DFT results

Crystal; Symmetry; Method; Remark; Result
NaBiZr2O6; R3; MGGAC; -; hole effective mass (harmonic mean over directions) 3.244 mₑ
Pb2Sn2MgTe5; R3m; DFT-PBEsol; doubtful: the gap is so narrow that the bands may be inverted; hole effective mass (harmonic mean over directions) 0.096 mₑ
monoclinic K4AuHCl2; P2/m, No. 10; PBEsol+D3; doubtful; hole effective mass (harmonic mean over directions) 2.693 mₑ
Ca4Nb2O9; P63/m; DFT-PBEsol; -; "hole effective mass (harmonic mean over directions) 2.311 mₑ; G_H 49.55 GPa; VRH-averaged elastic modulus E 128.5 GPa; single-crystal elastic constant C11 213.0 GPa; single-crystal elastic constant C12 105.2 GPa"
orthorhombic ordered Zn2Al0.5Ga1.5O5; Fmm2, No. 42; TASK; -; hole effective mass (harmonic mean over directions) 2.692 mₑ
trigonal ordered Cs0.5Na0.5AgSe; P-3m1, No. 164; DFT (r2SCAN); -; hole effective mass (harmonic mean over directions) 0.190 mₑ
orthorhombic GaAl2As3; C222_1, No. 20; DFT-PBEsol; -; "hole effective mass (harmonic mean over directions) 0.184 mₑ; G_H 40.44 GPa; VRH-averaged elastic modulus E 102.0 GPa; Voigt-Reuss-Hill Poisson ratio ν_VRH 0.262; calculated Vickers hardness (empirical relation) 6.107 GPa"
orthorhombic Mg2GeO4 (magnesium orthogermanate); Imma, No. 74; DFT (r2SCAN); doubtful; hole effective mass (harmonic mean over directions) 3.235 mₑ
Na2LiO3; Cm; DFT (r2SCAN); doubtful; hole effective mass (harmonic mean over directions) 7.518 mₑ
orthorhombic Sc2GeO5; Cmc2_1, No. 36; DFT (r2SCAN); doubtful; hole effective mass (harmonic mean over directions) 1.772 mₑ
monoclinic Ba4Sr2Te3S3; Cm, No. 8; DFT-PBEsol; -; "hole effective mass (harmonic mean over directions) 0.427 mₑ; G_H 21.99 GPa; VRH-averaged elastic modulus E 55.23 GPa; highest Gamma-point phonon wavenumber of the calculated cell 194.9 cm⁻¹; mixing enthalpy with respect to P-3m1 Ba2SrS3 and P-3m1 Ba2SrTe3 57.41 meV/atom; Voigt-Reuss-Hill Poisson ratio ν_VRH 0.256"
rhombohedral ordered Mg0.75Zn0.25S; R-3m, No. 166; DFT (r2SCAN); -; hole effective mass (harmonic mean over directions) 0.968 mₑ
MgSn2S3; I4/mmm; DFT (LDA); doubtful: the gap is so narrow that the bands may be inverted; hole effective mass (harmonic mean over directions) 0.173 mₑ
MgCd2Zn5O8; P3m1; mBJ; -; hole effective mass (harmonic mean over directions) 1.347 mₑ
tetragonal LuScCu2O2Te2; P4mm, No. 99; DFT-PBEsol; -; "hole effective mass (harmonic mean over directions) 0.408 mₑ; G_H 35.04 GPa; VRH-averaged elastic modulus E 92.89 GPa; single-crystal elastic constant C11 177.3 GPa; single-crystal elastic constant C12 52.14 GPa"
rhombohedral Pb4SnSTe4; R-3m, No. 166; DFT-PBEsol; doubtful: the gap is so narrow that the bands may be inverted; hole effective mass (harmonic mean over directions) 0.102 mₑ
Mg2SbAsO6; Cmcm; DFT (LDA); -; hole effective mass (harmonic mean over directions) 2.565 mₑ
Mg2LiCuV2O8; Amm2; DFT (r2SCAN); doubtful; hole effective mass (harmonic mean over directions) 2.695 mₑ
orthorhombic KHSe; Ama2, No. 40; MGGAC; doubtful; hole effective mass (harmonic mean over directions) 3.384 mₑ
rhombohedral Cs4HgP2; R-3m, No. 166; GAM; -; "hole effective mass (harmonic mean over directions) 1.443 mₑ; G_H 5.08 GPa; VRH-averaged elastic modulus E 13.34 GPa; single-crystal elastic constant C11 19.41 GPa; single-crystal elastic constant C12 8.83 GPa"
rhombohedral K2NaYI6; R3, No. 146; DFT-PBEsol; -; "hole effective mass (harmonic mean over directions) 0.762 mₑ; G_H 4.36 GPa; VRH-averaged elastic modulus E 11.77 GPa; single-crystal elastic constant C11 20.67 GPa; single-crystal elastic constant C12 13.02 GPa"
cubic Fr2TlInCl6; Fm-3m, No. 225; DFT (r2SCAN); -; hole effective mass (harmonic mean over directions) 0.705 mₑ
rhombohedral ordered MgAl0.5Ga1.5O4; R-3m, No. 166; DFT-PBEsol; -; "hole effective mass (harmonic mean over directions) 1.410 mₑ; G_H 82.28 GPa; VRH-averaged elastic modulus E 214.0 GPa; highest Gamma-point phonon wavenumber of the calculated cell 692.4 cm⁻¹; mixing enthalpy with respect to Fd-3m MgAl2O4 and Fd-3m MgGa2O4 5.045 meV/atom; Voigt-Reuss-Hill Poisson ratio ν_VRH 0.300"
tetragonal ordered Sc0.25Ga0.25Al0.5N; P-42m, No. 111; DFT (r2SCAN); -; hole effective mass (harmonic mean over directions) 2.269 mₑ